{"formula": "non-crystalline Ta₂O₅", "case": "reaction Ta-O + H2 → Ta-H + H-O of one molecule with one Ta-O bond, at one 1.98 Å bond picked for a low transition state and for a low product, with the attacked Ta bonded to 5 O, and the leaving O to 2 Ta at an angle of 105° to the bond, with the molecule beside it, before it reacts", "xc": "r²SCAN+rVV10", "remark": "a learned potential made the glass", "Ta–O distance (attacked atom to leaving atom) [Å]": 1.98, "distance between the attacked Ta and the attacking H of the molecule [Å]": 3.85, "distance between the molecule's attacking and transferred hydrogen atoms [Å]": 0.75, "distance between the leaving O and the transferred H [Å]": 2.35}